{"formula": "cubic ZrRu2Ge (110) surface", "sg": "Fm-3m", "xc": "r2SCAN+rVV10", "surface energy [J/m2]": 2.4}
{"formula": "tetragonal AlBe2CuTe4 (102) surface", "sg": "I-4", "xc": "r2SCAN+rVV10", "surface energy [J/m2]": 0.6}
{"formula": "orthorhombic Zn2Pt3Ba (201) surface", "sg": "Cmmm", "xc": "r2SCAN+rVV10", "surface energy [J/m2]": 1.3}
{"formula": "monoclinic Ni7Fe3Gd2 (110) surface", "sg": "C2/m", "xc": "r2SCAN", "surface energy [J/m2]": 2.0}
{"formula": "orthorhombic InLa3Po6 (021) surface", "sg": "Cmc2_1", "xc": "r2SCAN", "surface energy [J/m2]": 0.3}
{"formula": "monoclinic ordered ZnHf0.5Ti0.5N2 (102) surface", "sg": "Pc", "xc": "PBEsol", "remark": "may be polar", "surface energy [J/m2]": 1.3}
{"formula": "hexagonal Ti4CAs3 (10-12) surface", "sg": "P6_3/mmc", "xc": "r2SCAN", "surface energy [J/m2]": 1.3}
{"formula": "monoclinic Hf3RbCs2Ge3SbO16 (021) surface", "sg": "Cm", "xc": "r2SCAN", "surface energy [J/m2]": 0.8}